DFT results

monoclinic hafnium(IV) oxide, complex formed by a silicon atom occupying a hafnium lattice site and an yttrium atom occupying a hafnium lattice site, charge -1, C1 symmetry, local vibrational mode: the highest of 3, mainly a stretch of O-Si / RPBE at r²SCAN's lattice (remark: its lab check passed, but had no case like this; the structure may be metastable in r2SCAN) / harm. freq. 898 cm^-1
OH-terminated α-cristobalite SiO₂(101) (4.9 single silanols/nm²), etch step (*O)2SiF2 + CF2(g) → (*O)SiF2-CF2-*O (CF2 inserting into the Si-O back bond; once the site has reacted with 1 HF), surface unit cell of 1.63 nm² / r²SCAN+rVV10 / interatomic Si-C distance in the activated complex (bond made by the reaction) 1.91 Å / interatomic O-C distance in the activated complex (bond made by the reaction) 1.69 Å / interatomic Si-O distance in the activated complex (bond cleaved by the reaction) 1.80 Å / ω_imag at the TS, lower bound on its absolute value 184 cm^-1
otherwise H-passivated Si(110) surface, reaction GeCl4(g) → GeCl3* + Cl* (dissociative adsorption) at two top atoms that surface each other across a trough (bare Si and bare Si), surface cell area 1.25 nm² / transition-state theory on r²SCAN+rVV10 (remark: this method missed its lab check on barriers) / log10 of the rate in s⁻¹ per unoccupied site for gas-phase reactant at 1 Torr crossing the barrier at 400 °C 4.1 / log10 of the rate in s⁻¹ per unoccupied site for gas-phase reactant at 1 Torr crossing the barrier at 600 °C 3.7 / log10 of the rate in s⁻¹ per unoccupied site for gas-phase reactant at 1 Torr crossing the barrier at 800 °C 3.5 / log10 of the rate in s⁻¹ per unoccupied site for gas-phase reactant at 1 Torr crossing the barrier at 1000 °C 3.5
InGaZnO₄ quenched into the amorphous state at 3 K ps⁻¹, O atom (of a hydroxyl; neighbours Ga at 1.85 Å (which has 4 O), Ga at 2.14 Å (5 O); H at 0.992 Å; 0.99 Å from the defect) at interstitial H (charge +1; as a hydroxyl; nearest metals Ga at 2.3 Å, Ga at 2.6 Å, In at 2.8 Å, In at 3.1 Å and In at 3.1 Å) / DFT (r2SCAN) (remark: such values missed their lab check; a learned potential made the glass; the sign means little, as η is near 1) / ¹⁷O C_Q 5.59 MHz / ηQ 0.81
H⁻ formation from gaseous SbHBr₂ by electron-induced ion-pair dissociation, leaving SbBr₂⁺ / B2GP-PLYP-D3(BJ)//ωB97X-D3(BJ) (remark: not checked against measurements) / thermodynamic energy threshold E_thr at 0 K 10.02 eV
AsH₃ on O-precovered Ir(111) (quarter monolayer, fcc hollows, 2×2 periodicity), intact molecule, surface coverage 0.98 nm^-2 / RPBE (remark: not checked against measurements) / adsorption energy, defined as E(adsorbate/surface) − E(surface) − E(free adsorbate) -0.89 eV
alpha-moly disilicide, cobalt atom occupying a molybdenum lattice site / DFT-PBEsol (remark: not checked against measurements) / algebraically smallest eigenvalue of Pij, the elastic dipole tensor (positive if the crystal expands) -6.7 eV / P2, elastic dipole tensor eigenvalue with P1 ≤ P2 ≤ P3 (positive for expansion) -4.5 eV / highest principal component of the elastic dipole tensor, P_max (positive for expansion of the host) -4.5 eV
α-Al₂O₃ (0001) (hydroxylated, bridging OH: 15.3 nm⁻²), O atom (in C2F3O2; bonded to C, and to Al of the surface) of the adsorbed product of the step OH* + CF3COOH → O2CCF3* + H2O, coverage 0.73 × 10¹⁴ cm⁻² / r²SCAN on r²SCAN+rVV10 geometries (remark: the product may have lower forms) / net Bader charge of the oxygen atom in the ground state -1.35 e / final-state partial charge on O from Bader analysis, including the charge of the core hole -0.78 e / adsorbate's uptake of Bader electrons in response to core ionisation (overstates the charge transfer) 0.14
Cu2O(100) with 5.6 bridging OH per nm² (a model of copper's native oxide), reaction HfCl4 → HfCl3* + Cl* (with one of the surface's OH pulled off it and onto the Hf), 1.43 nm² cell / rev-vdW-DF2//r²SCAN+rVV10 (remark: r2SCAN+rVV10 missed its lab check on barriers; a lower path may exist) / energy barrier with respect to the adsorbed state 0.54 eV / ΔETS (vs. separated reactants) -0.81 eV
the reaction Al(CH3)2Br* → Al(CH3)Br* + CH3* on Mo(111) / harmonic transition-state theory on r²SCAN+rVV10//rev-vdW-DF2 (remark: the same calculation in rev-vdW-DF2 missed its lab check on barriers) / lg(k_fwd/s⁻¹) at 200 °C 7.3 / lg(k_fwd/s⁻¹) at 300 °C 8.2 / lg(k_fwd/s⁻¹) at 400 °C 8.8 / 300 °C reverse rate constant per site at unit coverages, log10(k/s⁻¹) 8.4 / log10 of the reactive sticking probability at 300 °C 0.0
amorphous In-Ga-Zn oxide (In:Ga:Zn = 1:1:4), Zn atom (neighbours O at 1.97, 1.98, 1.99 and 2.01 Å; nearest metal Ga at 2.83 Å; 5.25 Å from the defect) at an O vacancy holding one H (charge 0; as H on metal; the missing O was bonded to 4 Zn; nearest metals Zn at 1.5 Å, Zn at 2.3 Å, Zn at 2.9 Å, Zn at 3.1 Å and Zn at 3.2 Å) / HSE06 on r²SCAN geometries (remark: not checked against measurements; a learned potential made the glass; it may ionize in a larger cell; the isotropic part lacks core polarization; this form is never the stable one in HSE06) / ⁶⁷Zn isotropic hf coupling 27.1 MHz / zinc-67 principal hyperfine parameter A of smallest magnitude 26.5 MHz / intermediate-magnitude principal value of the ⁶⁷Zn hyperfine tensor 26.5 MHz / principal value of A(⁶⁷Zn) with the largest magnitude 28.4 MHz
the gas-phase dissociation SH(OiPr)⁺ → S(OiPr) + H⁺ / ωB97M-V//ωB97X-D3(BJ) (remark: not checked against measurements; the ion is at best metastable) / fragmentation energy at 0 K 8.17 eV
gas-phase dissociation InMe2(OCH2CF3) → InMe(OCH2CF3) + CH3 / ωB97M-V//ωB97X-D3(BJ) (remark: not checked against measurements) / BDE(0 K) 2.74 eV
V2N (space group P-31m), Ru migration by the interstitial mechanism / DFT (r2SCAN) (remark: not checked against measurements) / migration barrier within the (001) plane 2.03 eV / barrier to long-range 3D migration 2.66 eV / E_sol of Ru at the highest saddle point (μ_Ru = E_bulk) 6.86 eV
isolated neutral As–Hf atom pair, lowest potential curve found, separated-atom asymptote set to zero / scalar-relativistic PBE0 (remark: not checked against measurements) / pair interaction energy at an interatomic distance of 0.35 Å 8225.1 eV / pair interaction energy at an interatomic distance of 0.4 Å 5563.6 eV / pair interaction energy at an interatomic distance of 0.45 Å 3902.3 eV / pair interaction energy at an interatomic distance of 0.5 Å 2807.2 eV / pair interaction energy at an interatomic distance of 0.6 Å 1492.2 eV / pair interaction energy at an interatomic distance of 0.7 Å 818.8 eV
cubic gallium monoarsenide, interstitial arsenic, global-minimum configuration found for each charge state / hybrid DFT (HSE06) / minimum principal component of the elastic dipole tensor for q = 0 (positive = expansive) 6.4 eV / middle principal value of the elastic dipole tensor Pij at q = 0 (positive = expands the crystal) 11.6 eV / elastic dipole tensor, max. principal value (q = 0, > 0 for expansion) 17.6 eV
OH⁻-induced splitting of Si(NH₂)₃-NHBH₂ (SiBN model cluster) at its Si–N bond under aqueous conditions, 1 M etchant, 3 more waters treated explicitly, associative channel / DLPNO-CCSD(T)/CBS//B3LYP-D4 plus ωB97M-V/SMD solvation (remark: this method missed its lab check; ωB97M-V's Si-N barriers are far below those from measured etch rates) / effective activation Gibbs energy at 25 °C (maximum rise above the lowest preceding minimum, reactants included) 72.0 kJ/mol / common logarithm of the transition-state theory (TST) rate per bond per second in 1 molar etchant at 25 °C 0.2
Si(100)-(2×1) with H-Si-Si-H dimers versus OH-terminated amorphous SiO₂ (4.1 groups/nm²), initial uptake of tricarbonyl(trimethylenemethane)ruthenium after the inhibitor butylphosphonic acid (100 Pa; a layer with a one-molecule gap in each cell wherever it stays), precursor pressure at the surface 10 Pa / transition-state theory on HSE06-D3(BJ)//r²SCAN+rVV10 (no better than guessing on published processes) (remark: r2SCAN+rVV10 missed its lab check on sticking probabilities; first steps on ideal surfaces, not a film's selectivity; one patch of a glass that a learned potential made; the reference surface relaxed to a lower form; the slab has a lower form; this approach missed its lab check on selectivity; uptake on H-terminated Si is rough; uptake on SiO2 may be too high) / decadic logarithm of the rate of uptake on H-terminated Si normalised to that on SiO₂ (150 °C) 1.8 / decadic logarithm of the rate of uptake on H-terminated Si normalised to that on SiO₂ (250 °C) 2.0 / decadic logarithm of the rate of uptake on H-terminated Si normalised to that on SiO₂ (350 °C) 2.0
gaseous AlClI⁺, singlet, cation of: chloroiodoaluminium / ωB97X-D3(BJ) / d(Al–Cl) 2.001 Å / d(Al–I) 2.330 Å / Cl-Al-I bond angle 180 °
gas-phase dissociation Rh(NH2)(chd)⁻ → Rh(chd) + NH2⁻, chd: 1,3-cyclohexadiene / ωB97M-V//ωB97X-D3(BJ) (remark: not checked against measurements) / fragmentation energy at 0 K 3.10 eV
amorphous multicomponent oxide with In, Ga and Zn cations in a mole ratio of 4:2:3, Zn atom (bonded to 5 O; 3.73 Å from the defect) at an O vacancy holding one H (charge +1; as H on metal; the missing O was bonded to 2 In and 1 Zn; nearest metals In at 2.0 Å, Zn at 2.1 Å, In at 2.1 Å, Ga at 3.5 Å and In at 3.5 Å) / DFT (r2SCAN) (remark: such values missed their lab check; a learned potential made the glass) / zinc-67 quadrupolar coupling C_Q 20.9 MHz / ηQ 0.14
amorphous In-Ga-Zn oxide (In:Ga:Zn = 10:1:1), In atom (bonded to 6 O; to 5 O without the defect; 2.90 Å from the defect) at interstitial H (charge +1; as a hydroxyl; nearest metals In at 2.5 Å, In at 2.6 Å, In at 2.8 Å, In at 2.9 Å and In at 2.9 Å) / LAK on r²SCAN geometries (remark: such values missed their lab check, which had only other elements; a learned potential made the glass; the structure isn't a minimum in HSE06; includes a lasting rearrangement of the glass) / nuclear quadrupole interaction constant C_Q(¹¹⁵In) -380 MHz
pristine InP(110) after adsorption of 2.0 HF/nm², surface unit cell of 1.47 nm² / r²SCAN+rVV10 (remark: a rebuilt layer, which a real surface needn't reach) / N_broken (back bonds, per cell) 2
zinc-blende SiGe (space group F-43m), P on Ge's site, an ordered alloy, in its lowest form at each charge / DD-r²SCAN (remark: not checked against measurements) / Ω_rel for q = +1 with EF at the valence-band maximum -4.9 Å^3 / defect relaxation volume in charge state +1 at EF = E_CBM -7.6 Å^3 / strain derivative of the defect formation energy, dE_f/dε, for biaxial tension in the (001) plane, q = +1, EF at the VBM 35 meV/% / strain sensitivity of the charged-state formation energy at the VBM, q = +1, uniaxial tensile stress along [110], signed per unit tensile strain 17 meV/%